Simulation summary

DFT (PBEsol) run on AlNbO4 [F-43m] finished: ΔHf = -2.80 eV per atom
mBEEF run on Sr2RuAgN [P4/mmm] finished: density of states N(E) averaged over approximately EF ± 0.2 eV = 0.377 states/eV per atom